Computed values

## corundum (Al2O3), defect pair of an aluminum monovacancy and substitutional gallium on the aluminum site, charge -2, spin 1/2, about C1 symmetry, nucleus: Al with 6 O at 1.86 to 1.94 Å, 1.89 Å from the atom with the most spin
DD-PBE0 on HSE06 geometries results
remark: the isotropic part lacks core polarization
isotropic ²⁷Al HFCC: -20.3 MHz
²⁷Al anisotropic hyperfine constant b (A∥ = a + 2b): 1.13 MHz

## wurtzite AlN (space group P63mc), Ga on Al's site next to S on N's site, charge 0, spin 1/2, about Cs symmetry, nucleus: Al with 4 N at 1.86 to 1.91 Å, 3.31 Å from the atom with the most spin
DD-PBE0 on HSE06 geometries results
remark: the isotropic part lacks core polarization
isotropic ²⁷Al HFCC: 37.5 MHz
²⁷Al anisotropic hyperfine constant b (A∥ = a + 2b): 1.69 MHz

## monoclinic ZrO2 (space group P21/c), Al on Zr's site next to La on Zr's site, charge -1, spin 1/2, about C1 symmetry, nucleus: Al with 6 O at 1.86 to 2.16 Å, part of the defect, 1.88 Å from the atom with the most spin
HSE06 results
remark: this charge is never the stable one; the isotropic part lacks core polarization
isotropic ²⁷Al HFCC: -12.5 MHz
²⁷Al anisotropic hyperfine constant b (A∥ = a + 2b): 0.83 MHz